Simulation summary

| Compound | Space group | Case | Theory | Remark | Result | experiment |
|---|---|---|---|---|---|---|
| monoclinic CdMg3Zn2Te6 | Cm | - | SevenNet-l3i5+D3(BJ) (machine-learned potential) | - | bulk modulus 42 GPa | - |
| orthorhombic ZrSi2 | Cmcm | (1 0 0) surface, 9.2 Å slab | optB86b-vdW | - | work function 4.57 eV | ZrSi2 (Cmcm): work function = 3.8 eV (298 K) |
| monoclinic MgCd2S2Se | Cm | neutral missing S atom (v(S)) (site 4 of 4), supercell size: 36 atoms, reference: pure elements | DFT-r2SCAN | - | formation energy 3.55 eV | - |
| HfZrO | Cmmm | - | DFT-r2SCAN | - | calculated band gap 0.00 eV | - |
| tetragonal SmAu2Si2 | I4/mmm | (1 0 0) surface, 6.4 Å slab | DFT-PBEsol | - | net magnetic moment 1.18 μB/atom | - |
| CdSn4Te5 | I4/m | (100) surface, 14.8 Å film | DFT-HSE06 | doubtful | electron affinity 4.10 eV | - |
| trigonal RbScHgBr6 | P312 | neutral missing Br atom (v(Br)), 27-site supercell | DFT-r2SCAN | - | net spin moment of the cell 1 μB; largest spin moment on one atom 0.387 μB | - |
| cubic HfPtNi4 | F-43m | neutral missing Hf atom (v(Hf)), supercell size: 24 atoms, reference: pure elements | rMS-RPBEl | doubtful: it includes the strain energy of another functional's geometry | formation energy 6.36 eV | - |
| H2MnOCl2 | Pnma | (100) surface, 8.9 Å film | N12 | doubtful: it includes the strain energy of another functional's geometry | surface energy 0.13 J/m2 | - |
| hexagonal Ti2Cu3Al | P6_3/mmc | - | MACE-MPA-0 (machine-learned potential) | - | lowest optical phonon at the zone centre (negative if imaginary) 64.77 cm⁻¹ | - |
| rhombohedral RhPdO2 | R-3m | neutral missing O atom (v(O)), supercell size: 28 atoms, reference: pure elements | SevenNet-0 (machine-learned potential) | - | formation energy 1.84 eV | - |
| tetragonal Na2AgPO4 | I-42m | neutral missing P atom (v(P)), supercell size: 32 atoms, reference: pure elements | DFT-r2SCAN | - | formation energy 12.91 eV | - |
| Ca6O5F | C2/m | (010) surface, 5.1 Å film | DFT-r2SCAN | - | surface energy 1.67 J/m2 | - |
| L12 TaCo3 | Pm-3m | As substituting for Co, 1 in 24 | DFT-r2SCAN | - | substitution energy -0.16 eV | - |
| 2H-CuAlO2 | - | Zn dopant on a Cu site (Zn(Cu)), 1 in every 8 substituted | DFT-PBEsol | - | substitution energy 0.71 eV | - |
| tetragonal Pt3Cu | P4/mmm | (1 1 0) surface, 5.8 Å slab | vdW-DF2 | - | density of states within about 0.2 eV of the Fermi level 1.357 states/eV per atom | - |